Compound	Symmetry	Case	Theory	Remark	γ_surf [J/m^2]
Ba₈Hf₃O₂₄Ta₄(201) surface	Cmmm, orthorhombic	-	DFT-r2SCAN	perhaps lowered by a distortion	1.33
BF₈Sb(010) surface	Cmcm, orthorhombic	-	r2SCAN+rVV10	-	0.11
Al₂Mg₂₅O₂₈(101̄) surface	C2/m, monoclinic	-	DFT-r2SCAN	-	1.50
CaO₁₄Pb₃Ru₄(112̄0) surface	R3̄m, rhombohedral	-	DFT-r2SCAN	-	1.00
LiBC	Cmce	(100) surface	DFT-r2SCAN	-	0.45
Ga38As33	P-4m2	(001) surface	r2SCAN+rVV10	-	0.76
B₈Hf₂In₅O₂₄Tl(0001) surface	R3̄, rhombohedral	-	DFT-r2SCAN	-	0.15
tetragonal zircon bismuth vanadium tetraoxide(310) surface	I4₁/amd, tetragonal	-	DFT-r2SCAN	-	0.46
AlCNSi(110) surface	Pmn2₁, orthorhombic	-	DFT-r2SCAN	-	2.47
WSeS (tungsten sulfide selenide)	P31c, trigonal	(0001) facet	r2SCAN+rVV10	-	0.17
CsSc₂Te₂Zr(001) surface	P4/mmm, tetragonal	another cut	DFT-r2SCAN	may be polar	0.57
MnNi5Ge3	P63/mcm	(11-22) surface	DFT-r2SCAN	-	1.40
Li₂MoO₄ (lithium orthomolybdate)	R3̄, rhombohedral	(011̄2) facet	DFT-r2SCAN	-	0.50
NaNi2AlO6	Pnma	(011) surface, no spin	r2SCAN+U+rVV10	may be polar	1.94
HfMg₂Se₈Sn₂(101̄) surface	C2/m, monoclinic	-	r2SCAN+rVV10	-	0.49
half-Heusler PtSbSc(110) surface	F4̄3m, cubic	-	r2SCAN+rVV10	-	1.57
LiCu3AlSbO6	P-6c2	(21-30) surface	DFT-r2SCAN	may be polar	1.10
Zr6Ni7Sn6	P-4m2	(100) surface, no spin	DFT-r2SCAN	-	1.90
MnNi₂Pt₃(0001) surface	P3̄m1, trigonal	-	DFT-r2SCAN	-	1.40
MnAl (manganese aluminum)	Pmma, orthorhombic	(100) facet	DFT-r2SCAN	-	1.68
As₄BeSn₂Zn(101) surface	I4̄, tetragonal	-	DFT-r2SCAN	may be polar	0.84
Ga₂Ir₅Sr₂(011̄2) surface	R3̄m, rhombohedral	-	DFT-r2SCAN	-	1.58
CoNaO₄Ti(010) surface	P2₁/m, monoclinic	no spin	DFT-r2SCAN	-	0.64
Ti6Ga2Ge4C3	C2/c	(001) surface	DFT-r2SCAN	-	1.51